DFT results

Task: estimate the r2SCAN+rVV10 result for Sc1 Te4 Zr2 (#12).
Answer: Im ε_inter at ħω = 0.5 eV 24, Im ε_inter at ħω = 0.75 eV 12, Im ε_inter at ħω = 1 eV 12, Im ε_inter at ħω = 1.25 eV 12, Im ε_inter at ħω = 1.5 eV 11 and Im ε_inter at ħω = 2 eV 7.5

Task: estimate the r2SCAN result for Ag1 F6 Mg1 Rh1 (#163).
Answer: enthalpy of formation -2.33 eV atom⁻¹

Q: What does r2SCAN give for the 57Fe Mössbauer effect in Al1 Be1 Fe1 V1 (#216)?
A: The Fe IS vs. α-Fe is -0.23 mm/s and the quadrupole splitting (QS) at the Fe site is 0.00 mm/s.

Q: What does r2SCAN+rVV10 give for Cl2 Cs2 F4 Ir1 (#139)?
A: The net magnetization is 0.11 μB/atom.

Task: estimate the r2SCAN result for Cu1 Fe3 Ge2 Zr3 (#189).
Answer: spectral reflectance R(λ) at 450 nm 53 %, spectral reflectance R(λ) at 550 nm 50 %, spectral reflectance R(λ) at 633 nm 49 % and spectral reflectance R(λ) at 650 nm 49 %

Q: What does r2SCAN give for Na4Pd3RhO8 (C2/m)?
A: The 4d-projected local density of states at the Fermi level per eV per palladium atom is 0.056, the 4d-projected local density of states at the Fermi level per eV per rhodium atom is 0.92 and the 2p-projected local density of states at the Fermi level per eV per oxygen atom is 0.10.

Task: estimate the r2SCAN+rVV10 result for NaVO₂(IO₃)₂·H₂O (#4).
Answer: average Bader volume per Na atom 8.3 Å^3, average Bader volume per V atom 7.3 Å^3, average Bader volume per H atom 1.8 Å^3, average Bader volume per I atom 15.5 Å^3 and average Bader volume per O atom 15.7 Å^3

Task: estimate the r2SCAN result for Ir1 Mg1 Ru1 V1 (#216).
Answer: density of states at the Fermi energy 0.093 per eV per atom